Simulation summary

Q: What does LDA (SIESTA, unrelaxed, basis: double-ζ polarised) give for a (10-12) grain boundary in Ru with a vacancy at the tight site in a 3-fold supercell?
A: The area-specific resistance is 0.5828 fΩ m².

Task: estimate the LDA (CP2K, on a learned potential's structure) result for a Σ13(510) grain boundary in Cu.
Answer: area-specific resistance 0.1066 fΩ m²

Task: estimate the LDA (CP2K, unrelaxed, minimal basis) result for a Σ11(113) GB in Mo with interstitial S at site 1.
Answer: area-specific resistance 0.5706 fΩ m²

Task: estimate the LDA (SIESTA, unrelaxed, minimal basis) result for the S-doped Cu Σ5(210) grain boundary (interstitial site 1, 2× cell).
Answer: area-specific resistance 0.6727 fΩ m²

Task: estimate the r²SCAN (CP2K, on a learned potential's structure) result for the S-doped Ru (10-14) GB (substitutional, loose + tight sites).
Answer: area-specific resistance 0.7831 fΩ m²

Q: What does r²SCAN (our DFT code, on a learned potential's structure) give for a Σ9(221) grain boundary in Mo, second form?
A: The area-specific resistance is 0.9432 fΩ m².